First-principles data

cubic C4A3 in I-43m, Na incorporated on the Al sublattice (Na_Al), 1 in 12
functional: GGA-PBEsol
mean distance from the doped site to its 4 nearest neighbours: 2.239 Å
change in volume per atom: -2.115 %

kesterite-type CZGeS, Be incorporated on the Zn sublattice (Be_Zn), 1 in 4
functional: GGA-PBEsol
substitution energy: -0.44 eV